Simulation summary

At the HSE06 with spin–orbit coupling level, holes in CaBi2Se4 (calcium bismuth selenide) (space group R-3m, No. 166) shows a highest power factor over relaxation time (with a coefficient of at least 100 microvolt per K, 300 K) of 2.6 ×10¹⁰ W/(m K² s) and a highest power factor over relaxation time (with a coefficient of at least 100 microvolt per K, 900 K) of 11 ×10¹⁰ W/(m K² s).

At the HSE06 with spin–orbit coupling level, holes in Cu2SnO3 (copper tin oxide) (space group Imm2, No. 44) shows a highest power factor over relaxation time (300 K) of 7.2 ×10¹⁰ W/(m K² s), a highest power factor over relaxation time (600 K) of 12 ×10¹⁰ W/(m K² s) and a highest power factor over relaxation time (900 K) of 11 ×10¹⁰ W/(m K² s).

At the HSE06 with spin–orbit coupling level, holes in RuTe2 (space group Pa-3) shows a highest power factor over relaxation time (300 K) of 31 ×10¹⁰ W/(m K² s), a highest power factor over relaxation time (600 K) of 53 ×10¹⁰ W/(m K² s) and a highest power factor over relaxation time (900 K) of 63 ×10¹⁰ W/(m K² s).

At the r2SCAN with spin–orbit coupling level, holes in CaO11P2Ta2 (space group C2/c, No. 15) shows a highest power factor over relaxation time (600 K) of 8.0 ×10¹⁰ W/(m K² s) and a highest power factor over relaxation time (900 K) of 11 ×10¹⁰ W/(m K² s).

According to HSE06 with spin–orbit coupling, holes in double perovskite Ba2LuNbO6 has a highest power factor over relaxation time (300 K) of 37 ×10¹⁰ W/(m K² s), a highest power factor over relaxation time (600 K) of 67 ×10¹⁰ W/(m K² s) and a highest power factor over relaxation time (900 K) of 82 ×10¹⁰ W/(m K² s).

At the r2SCAN with spin–orbit coupling level, holes in κ-gallium sesquioxide (space group Pna2_1, No. 33) (remark: The holes are so heavy that they may hop rather than move in bands, which the calculation assumes) shows a highest power factor over relaxation time (300 K) of 7.8 ×10¹⁰ W/(m K² s), a highest power factor over relaxation time (600 K) of 8.6 ×10¹⁰ W/(m K² s) and a highest power factor over relaxation time (900 K) of 9.4 ×10¹⁰ W/(m K² s).

According to HSE06 with spin–orbit coupling, holes in Zn2SiO4 (space group I-42d) (remark: The holes are so heavy that they may hop rather than move in bands, which the calculation assumes) has a highest power factor over relaxation time (300 K) of 25 ×10¹⁰ W/(m K² s), a highest power factor over relaxation time (600 K) of 30 ×10¹⁰ W/(m K² s) and a highest power factor over relaxation time (900 K) of 30 ×10¹⁰ W/(m K² s).

According to r2SCAN with spin–orbit coupling, electrons in TiSnF6 (space group C2/c) (remark: The electrons are so heavy that they may hop rather than move in bands, which the calculation assumes) has a highest power factor over relaxation time (900 K) of 3.5 ×10¹⁰ W/(m K² s).

According to HSE06 with spin–orbit coupling, holes in Ca(HF2)2 (space group Fddd) (remark: The holes are so heavy that they may hop rather than move in bands, which the calculation assumes) has a highest power factor over relaxation time (300 K) of 11 ×10¹⁰ W/(m K² s), a highest power factor over relaxation time (600 K) of 21 ×10¹⁰ W/(m K² s) and a highest power factor over relaxation time (900 K) of 25 ×10¹⁰ W/(m K² s).

At the r2SCAN with spin–orbit coupling level, holes in Zn5SeS4 (space group P3m1) shows a highest power factor over relaxation time (with a coefficient of at least 100 microvolt per K, 300 K) of 1.5 ×10¹⁰ W/(m K² s) and a highest power factor over relaxation time (with a coefficient of at least 100 microvolt per K, 600 K) of 7.6 ×10¹⁰ W/(m K² s).

According to HSE06 with spin–orbit coupling, holes in Sr2InF7 (strontium indium fluoride) (space group P2_1/c, No. 14) (remark: The holes are so heavy that they may hop rather than move in bands, which the calculation assumes) has a highest power factor over relaxation time (300 K) of 2.1 ×10¹⁰ W/(m K² s) and a highest power factor over relaxation time (600 K) of 2.0 ×10¹⁰ W/(m K² s).

According to HSE06 with spin–orbit coupling, free carriers (electrons) in AsGePZn (space group R3m, No. 160) has a highest power factor over relaxation time (with a coefficient of at least 100 microvolt per K, 600 K) of 29 ×10¹⁰ W/(m K² s).